DFT results

r2SCAN+rVV10 with HSE06 band edges gives the Cu(111)/1L-PbI2 junction (remark: this method failed a lab check: a barrier's change between two contacts, against spectra) a Schottky barrier Φ_n of -0.239 eV.
r2SCAN meta-GGA gives AgAuCr2Se4 [P-6m2] an electric field gradient V_zz at Au of -41.6 ×10²¹ V/m², an electric field gradient asymmetry η at the gold nucleus of 0.00, a magnitude of the Au quadrupole coupling constant of 550 MHz and a maximum gold nuclear quadrupole resonance (NQR) frequency of 275 MHz.
DD-RSH-CAM predicts that Ti on the Al site (Ti_Al) in wurtzite AlN has a (+1/0) CTL below the CBM of 2.53 eV and a (0/-1) CTL below the CBM of 0.94 eV.
r2SCAN+rVV10 predicts that SiC(111)B [F-43m] deposited on HfO2(111) [Fm-3m] has an interfacial work of separation of 1.27 J m-2, a minimum interfacial distance of 1.69 Å and an interfacial dipole of 1.97 eV.